When AlSb (F-43m) with Ge replacing 1.56% of the Sb atoms (2.7×10²⁰ cm⁻³) (neutral dopants in a periodic supercell, lattice constants fixed at the undoped r2SCAN+rVV10 values, without SOC) is calculated with TASK on r²SCAN geometries (remark: the same calculation in HSE06 missed its lab check), the optical effective mass of the holes is 0.402 m_e and the unscreened plasma energy is 0.958 eV.
When InAlP2 (P-4m2) with Zn on 6.25% of the In sites (6.8×10²⁰ cm⁻³) (ordered alloy, periodic array of neutral dopants, at the undoped r2SCAN lattice, no spin-orbit coupling) is calculated with HSE06 on r²SCAN geometries (remark: this method missed its lab check), the optical effective mass of the holes is 0.623 m_e and the unscreened plasma energy is 1.23 eV.